[r2SCAN+U] SrV2O4Se2 [P1]: net magnetization = 0.00 μ_B/atom
[DFT-r2SCAN] hexagonal CoRhPd2 [P-6m2]: net magnetization = 0.97 μ_B/atom
[DFT-r2SCAN] monoclinic NbPdZn2 [C2/m]: net magnetization = 0.00 μ_B/atom
[r2SCAN+rVV10] γ-selenious anhydride: net magnetization = 0.00 μ_B/atom
[DFT-r2SCAN] Pd7In [Fm-3m]: net magnetization = 0.00 μ_B/atom
[DFT-r2SCAN] tetragonal CaFeIn [I4/mmm]: net magnetization = 0.90 μ_B/atom
[DFT-PBEsol] trigonal Mg3Co2Ru [P-3m1]: net magnetization = 0.00 μ_B/atom
[r2SCAN+U+rVV10] FeTiSnO6 [P42nm]: net magnetization = 0.44 μ_B/atom
[r2SCAN+rVV10] hexagonal hafnium(IV) telluride (HfTe2) [P63mc]: net magnetization = 0.00 μ_B/atom
[DFT-r2SCAN] orthorhombic Sr2Th4H13 [Pmm2]: net magnetization = 0.00 μ_B/atom
[DFT-r2SCAN] rhombohedral AuGeN [R-3m]: net magnetization = 0.00 μ_B/atom
[r2SCAN+rVV10] orthorhombic Sr5GeSb2 [Pnma]: net magnetization = 0.00 μ_B/atom